Calculated properties

r2SCAN+SOC predicts that orthorhombic NbTiGe₂ (Amm2, No. 38) (under biaxial strain of -0.75% in the (100) plane) (remark: doubtful: it includes the strain energy of another functional's geometry) has an E_strain of 5.081 meV per atom. PET-MAD-S 1.6 (machine-learned potential) gives trigonal ordered W₀.₂₅Mo₀.₇₅N (P3̄m1, No. 164) (uniaxial strain ε = +2% along [11̄00]) an E_strain of 3.867 meV per atom and a longitudinal stress in uniaxial tension (+) or compression (−) of 6.229 GPa. PET-OMat-S (machine-learned potential) gives trigonal Nb₂CN (P3m1, No. 156) (uniaxial strain ε = +2.4% along [11̄00]) (remark: doubtful: it relaxed to a cell whose proportions differ from the given one's by over 8%) an E_strain of 2.904 meV per atom and a longitudinal stress in uniaxial tension (+) or compression (−) of 2.604 GPa. PET-OMAD-S (machine-learned potential) gives orthorhombic Zr₂HfBa₃O₉ (Cmmm, No. 65) (under biaxial strain of -3% in the (001) plane) an E_strain of 31.54 meV per atom and a half-trace of the in-plane stress tensor (compression negative) of -12.41 GPa. MACE-MPA-0+D3(BJ) (machine-learned potential) predicts that trigonal Ga₃InTeSe₃ (P3m1, No. 156) (under biaxial strain of +2% in the (0001) plane) has an E_strain of 5.399 meV per atom and a half-trace of the in-plane stress tensor (compression negative) of 1.545 GPa. PBE+D3(BJ) gives trigonal WNbS₄ (P3̄m1, No. 164) (under biaxial strain of -0.75% in the (0001) plane) an E_strain of 1.915 meV per atom and a half-trace of the in-plane stress tensor (compression negative) of -2.084 GPa. PBEsol gives trigonal AlGaPSb (P3m1, No. 156) (under +1.12% shear between [11̄00] and [0001]) an E_strain of 0.264 meV per atom and a shearing stress of 0.303 GPa. MACE-MPA-0 (machine-learned potential) gives orthorhombic Cu₂Co₃ (Immm, No. 71) (uniaxial strain ∥ [100]: +1.6%, transverse dimensions constant) an E_strain of 2.444 meV per atom and a longitudinal stress in uniaxial tension (+) or compression (−) of 4.197 GPa. PET-OMAD-S (machine-learned potential) predicts that cubic Ga₄Sb₃Bi (P4̄3m, No. 215) (under biaxial strain of +0.8% in the (001) plane) has an E_strain of 0.713 meV per atom and a half-trace of the in-plane stress tensor (compression negative) of 0.489 GPa. MACE-MPA-0 (machine-learned potential) predicts that tetragonal ordered W₀.₂₅Mo₀.₇₅ (P4/mmm, No. 123) (under biaxial strain of +0.75% in the (001) plane) has an E_strain of 3.193 meV per atom and a half-trace of the in-plane stress tensor (compression negative) of 4.275 GPa. PET-OMat-S (machine-learned potential) predicts that rhombohedral Ni₃ZnO₄ (R3̄m, No. 166) (under biaxial strain of -1% in the (0001) plane) has an E_strain of 1.716 meV per atom and a half-trace of the in-plane stress tensor (compression negative) of -2.954 GPa. PBEsol predicts that tetragonal NbP (I4₁md, No. 109) (under biaxial strain of -2% in the (001) plane) has an E_strain of 15.30 meV per atom and a half-trace of the in-plane stress tensor (compression negative) of -7.747 GPa. PBEsol predicts that Nb5Si3 (P63/mcm) (-2% biaxial strain in the (11-20) plane) has an E_strain of 15.19 meV per atom and a half-trace of the in-plane stress tensor (compression negative) of -7.589 GPa. CHGNet 0.3.0+D3(BJ) (machine-learned potential) gives cubic Mn₂RbKF₆ (Fm3̄m, No. 225) (under biaxial strain of +0.75% in the (001) plane) an E_strain of 0.630 meV per atom and a half-trace of the in-plane stress tensor (compression negative) of 0.905 GPa. PET-MAD-S 1.6+D3(BJ) (machine-learned potential) gives GaN (under biaxial strain of +1% in the (0001) plane) an E_strain of 2.993 meV per atom and a half-trace of the in-plane stress tensor (compression negative) of 4.206 GPa. SevenNet-0 (machine-learned potential) gives Na3Cl2Br (P-6m2) (+3% biaxial strain in the (0001) plane, other dimensions held) an E_strain of 6.718 meV per atom and a half-trace of the in-plane stress tensor (compression negative) of 1.365 GPa. PET-MAD-S 1.6 (machine-learned potential) gives hexagonal ZrN (P6₃/mmc, No. 194) (+3% biaxial strain in (0001), no Poisson relaxation) an E_strain of 36.15 meV per atom and a half-trace of the in-plane stress tensor (compression negative) of 14.77 GPa. rigid-ion Morse (force field) gives CoZn5O6 (P3m1) (+1% biaxial strain in the (0001) plane) an E_strain of 1.251 meV per atom and a half-trace of the in-plane stress tensor (compression negative) of 1.677 GPa. PET-OMat-S (machine-learned potential) predicts that rhombohedral AlZnScO₄ (R3m, No. 160) (under biaxial strain of +1.5% in the (0001) plane) has an E_strain of 4.296 meV per atom and a half-trace of the in-plane stress tensor (compression negative) of 4.028 GPa. SevenNet-0 (machine-learned potential) predicts that Ba2CeZrO6 (P4/mmm) (-1.2% uniaxial strain along [110]) has an E_strain of 1.480 meV per atom and a longitudinal stress in uniaxial tension (+) or compression (−) of -2.410 GPa. revPBE gives rutile TiO2 (P42/mnm) (+3% uniaxial strain along [001]) an E_strain of 10.13 meV per atom and a longitudinal stress in uniaxial tension (+) or compression (−) of 9.812 GPa. PET-OMat-S (machine-learned potential) gives orthorhombic TiHfN (Cmmm, No. 65) (under biaxial strain of -3% in the (010) plane) an E_strain of 32.48 meV per atom and a half-trace of the in-plane stress tensor (compression negative) of -12.97 GPa. PBE predicts that LiH (Fm-3m) (-3% biaxial strain in the (111) plane) has an E_strain of 5.311 meV per atom and a half-trace of the in-plane stress tensor (compression negative) of -3.752 GPa. PET-MAD-S 1.6 (machine-learned potential) gives monoclinic PbGe₃Si₂N₈ (Pm, No. 6) (uniaxial strain ε = -2.4% along [010]) an E_strain of 8.527 meV per atom and a longitudinal stress in uniaxial tension (+) or compression (−) of -9.340 GPa.